Simulation summary

low-density a-InGaZnO<sub>4</sub> model with ρ = 4.75 g·cm⁻³, O atom (neighbours Ga at 1.85 Å (which has 4 O), In at 2.09 Å (4 O), Zn at 2.10 Å (4 O), In at 2.28 Å (6 O); 3.11 Å from the defect) at an O vacancy holding one H (charge 0; as H on metal; the missing O was bonded to 3 In; nearest metals In at 1.8 Å, In at 2.0 Å, In at 2.2 Å, Zn at 3.1 Å and Zn at 3.3 Å) / LAK on r²SCAN geometries (remark: a learned potential made the glass; it may ionize in a larger cell; this form is never the stable one in HSE06) / atomic s spin population ρ<sub>s</sub> in the PAW sphere 0.006 electrons / on-site p spin magnetisation within the PAW radius 0.049 electrons